When a Ru-for-Ta substitution in M-YTaO4 (1 in 4) is calculated with DFT (PBEsol), the cell spin magnetic moment is 3 μ_B and the largest local spin magnetic moment μ_spin is 1.514 μ_B. We ran r2SCAN meta-GGA on YSc2Hf3CN5 (No. 8) and found that its volume is 12 Å³ per atom. When Sc2RuCo(110) (No. 225) (11.0 Å film) is calculated with r2SCAN meta-GGA, the mean NN distance is 2.662 Å, the separation of the film's two opposite outermost atomic planes is 8.881 Å and the shortest nearest-neighbor distance is 2.582 Å. When neutral interstitial O in AlB2-type UB2 (36-atom cell) is calculated with DFT (PBEsol), the DOS within ~0.4 eV of E_F is 0.968 states/eV per atom.